Computed values

According to r2SCAN+rVV10, 60In2O3·40HfO2 glass (remark: a learned potential made the glass; this method failed its lab check; its conductivities tend to be low) has an Allen-Feldman thermal conductivity at 300 K of 0.793 W/mK and a thermal diffusivity (300 K) of 0.318 mm²/s.
At the r2SCAN+rVV10 level, 75.8TiO2·24.2Nb2O5 glass (remark: a learned potential made the glass; this method failed its lab check; its conductivities tend to be low) shows an Allen-Feldman thermal conductivity at 300 K of 0.992 W/mK and a thermal diffusivity (300 K) of 0.408 mm²/s.